We ran r2SCAN meta-GGA on Ta3V3Rh2 [R32] and found that its ΔE_f is -0.34 eV atom⁻¹.
We ran r2SCAN meta-GGA on NaAgGa2Se4 [I-4] and found that its ΔE_f is -0.77 eV atom⁻¹.
We ran PET-OMat-S+D3(BJ) (machine-learned potential) on InSbSe [Cm] and found that its ΔE_f is -0.26 eV atom⁻¹.
We ran optB86b-vdW on TiTaMoRh [F-43m] (remark: doubtful: it includes the strain energy of another functional's geometry) and found that its ΔE_f is -0.47 eV atom⁻¹.
When Zr4NbC2N3 [R3m] is calculated with r²SCAN+SOC (remark: doubtful: it includes the strain energy of another functional's geometry), the ΔE_f is -1.45 eV atom⁻¹.
We ran PET-MAD-S 1.6 (machine-learned potential) on Au5AgZn4 [P4/mmm] and found that its ΔE_f is -0.19 eV atom⁻¹.
We ran PET-MAD-S 1.6 (machine-learned potential) on Sr2LaTe3 [P-3m1] and found that its ΔE_f is -1.96 eV atom⁻¹.
When MgZnSiO4 [Cm] is calculated with WC, the ΔE_f is -2.32 eV atom⁻¹.
When Hf2PtS2Te4 [Cm] is calculated with PET-OMat-S (machine-learned potential) (remark: doubtful: it includes the strain energy of another functional's geometry), the ΔE_f is -0.80 eV atom⁻¹.
When In7Te10 [R32] is calculated with rVV10 (remark: doubtful: it includes the strain energy of another functional's geometry), the ΔE_f is -0.25 eV atom⁻¹.
We ran vdW-DF-C09 on Ta2Nb2SeS11 [Pm] (remark: doubtful: it includes the strain energy of another functional's geometry) and found that its ΔE_f is -1.21 eV atom⁻¹.
When UBN [Cmcm] is calculated with GGA-PBEsol, the ΔE_f is -1.13 eV atom⁻¹.
We ran r²SCAN+D3(BJ) on ZrSe5 [Cmcm] and found that its ΔE_f is -0.79 eV atom⁻¹.
When Pd6InSn7 [Cm] is calculated with PET-OMAD-S (machine-learned potential), the ΔE_f is -0.48 eV atom⁻¹.
When Y2GeO5 [C2/c] is calculated with BEEF-vdW (remark: doubtful: it includes the strain energy of another functional's geometry), the ΔE_f is -3.00 eV atom⁻¹.
We ran HSE06 hybrid DFT on Cs2BaI4 [C2/m] and found that its ΔE_f is -1.90 eV atom⁻¹.
When Sc2Ir3Zn [P-3m1] is calculated with BLYP, the ΔE_f is -0.93 eV atom⁻¹.
We ran PET-OMat-S (machine-learned potential) on La5InSe4 [I4/m] and found that its ΔE_f is -1.66 eV atom⁻¹.
When TaNb2Ag6 [R-3m] is calculated with GGA-PBEsol, the ΔE_f is 0.21 eV atom⁻¹.
When AgSbSeS2 [Cm] is calculated with r2SCAN meta-GGA, the ΔE_f is -0.14 eV atom⁻¹.
We ran r2SCAN meta-GGA on CoIn8 [P-62m] and found that its ΔE_f is 0.04 eV atom⁻¹.
When YSc4Ir5 [P4/mmm] is calculated with SevenNet-l3i5 (machine-learned potential), the ΔE_f is -0.98 eV atom⁻¹.
We ran DFT-LDA on BaSiSe3 [C2/m] (remark: doubtful: it includes the strain energy of another functional's geometry) and found that its ΔE_f is -1.11 eV atom⁻¹.
When MgCrAlO4 spinel [Imma] is calculated with GGA-PBEsol, the ΔE_f is -2.41 eV atom⁻¹.